hexagonal La2O3 (P-3m1), Hf on La's site next to a vacancy of O, charge -2, spin 3/2, on the O site with 4 La at a mean 2.39 Å, about C3v symmetry, nucleus: La with 7 O at 2.39 to 2.79 Å, 3.87 Å from the atom with the most spin, mean of 3 alike by DD-PBE0 on HSE06 geometries (remark: hardly checked against measurements for such a metal; the ground state is unsure; the orbital term is left out, and may be large; the isotropic part lacks core polarization) → ¹³⁹La isotropic hyperfine coupling constant 1.01 MHz, ¹³⁹La dipolar hyperfine term A$_{dip}$ (A∥ = A$_{iso}$ + 2A_dip) 0.75 MHz
HfZrO4 (Pc), F on O's site next to La on Zr's site, polar orthorhombic phase, Hf and Zr in alternate (001) planes, charge -1, spin 1/2, on the O site with 1 Hf and 2 Zr at a mean 2.11 Å, about C1 symmetry, nucleus: La with 7 O at 2.21 to 2.91 Å and 1 F at 2.45 Å, part of the defect, 4.02 Å from the atom with the most spin by hybrid DFT (HSE06) (remark: hardly checked against measurements for such a metal; this charge is never the stable one; the isotropic part lacks core polarization) → ¹³⁹La isotropic hyperfine coupling constant -1.06 MHz, ¹³⁹La dipolar hyperfine term A$_{dip}$ (A∥ = A$_{iso}$ + 2A_dip) 0.16 MHz